- LiGaAsI in R3m, no. 160, lithium-site cadmium (CdLi), 25% Cd: GGA-PBE (remark: doubtful) c-axis lattice parameter 22.65 Å
- HfTiSe4 in P-3m1, no. 164, neutral missing titanium atom (VTi), 24-atom cell, from the pure elements: PET-OMat-S (machine-learned potential) (remark: doubtful: it includes the strain energy of another functional's geometry) energy of formation 5.60 eV
- CdZnSe2 in Cm: Stillinger-Weber (force field) atomic volume 25.1 A^3/atom
- Al3V3N8 in R3, no. 146, nitrogen-site carbon (C(N)) (next to 3 Al), 12.5% C: GGA-PBEsol net spin magnetization integrated over the cell 0.978 μB, maximum spin magnetic moment on a single atom 0.191 μB